DFT results

Q: What does the study of a molecule's splitting in DFT (r2SCAN, on a path from the gas that only a learned potential relaxed) give for K<sub>6</sub>Bi<sub>2</sub>O (111) [C2/c] (remark: on (111))?
A: The r2SCAN H<sub>2</sub>(g) dissociative chemisorption barrier is 0 eV.

Task: estimate the r2SCAN result for Y<sub>2</sub>NiBi<sub>2</sub> (01-18) [R3m] (remark: on the second side of (01−18), with the saddle 0.79 eV below the gas).
Answer: r2SCAN H<sub>2</sub>(g) dissociative chemisorption barrier 0 eV

Q: What does r2SCAN give for the (111) surface of Ca2ZrO4 [Pbam] (remark: on (111), next to Ca and O)?
A: The r2SCAN H<sub>2</sub>(g) dissociative chemisorption barrier is 0.06 eV, the ΔE‡_diss(H<sub>2</sub>*, r²SCAN) is 0.21 eV, the transition-state energy E<sub>TS</sub> for dissociative adsorption of H<sub>2</sub> (r²SCAN) is 0.06 eV and the dissociative chemisorption energy of H<sub>2</sub> with fragments on neighbouring sites at the r²SCAN level is -0.21 eV.

Q: What does r2SCAN give for Sr<sub>2</sub>ThO<sub>4</sub> (010) [Pbam] (remark: on (010), next to O and Th)?
A: The r2SCAN H<sub>2</sub>(g) dissociative chemisorption barrier is 0.18 eV, the ΔE‡_diss(H<sub>2</sub>*, r²SCAN) is 0.31 eV and the transition-state energy E<sub>TS</sub> for dissociative adsorption of H<sub>2</sub> (r²SCAN) is 0.18 eV.

Task: estimate the r2SCAN result for Sc<sub>2</sub>Zr<sub>2</sub>Tl<sub>4</sub>C<sub>3</sub> (0001) [R-3m] (remark: on (0001), next to Tl).
Answer: r2SCAN H<sub>2</sub>(g) dissociative chemisorption barrier 2.11 eV, dissociative chemisorption energy of H<sub>2</sub> with fragments on neighbouring sites at the r²SCAN level 1.48 eV and transition-state energy E<sub>TS</sub> for dissociative adsorption of H<sub>2</sub> (r²SCAN) 2.11 eV

Task: estimate the r2SCAN result for La<sub>2</sub>O<sub>3</sub> (01-12) [R-3c] (remark: on (01−12), next to La and O).
Answer: r2SCAN H<sub>2</sub>(g) dissociative chemisorption barrier 0.19 eV, ΔE‡_diss(H<sub>2</sub>*, r²SCAN) 0.32 eV, transition-state energy E<sub>TS</sub> for dissociative adsorption of H<sub>2</sub> (r²SCAN) 0.19 eV and dissociative chemisorption energy of H<sub>2</sub> with fragments on neighbouring sites at the r²SCAN level -0.16 eV

Q: What does r2SCAN give for PbO (101) [I4<sub>1</sub>/a] (remark: on (101), nearest to O)?
A: The r2SCAN H<sub>2</sub>(g) dissociative chemisorption barrier is 0.48 eV, the ΔE‡_diss(H<sub>2</sub>*, r²SCAN) is 0.58 eV and the transition-state energy E<sub>TS</sub> for dissociative adsorption of H<sub>2</sub> (r²SCAN) is 0.48 eV.

Task: estimate the r2SCAN result for CoSbSe (101) [Pmn2<sub>1</sub>] (remark: on the first side of (101), next to Co and Sb).
Answer: r2SCAN H<sub>2</sub>(g) dissociative chemisorption barrier 0.67 eV, ΔE‡_diss(H<sub>2</sub>*, r²SCAN) 1.03 eV, transition-state energy E<sub>TS</sub> for dissociative adsorption of H<sub>2</sub> (r²SCAN) 0.67 eV and dissociative chemisorption energy of H<sub>2</sub> with fragments on neighbouring sites at the r²SCAN level -0.11 eV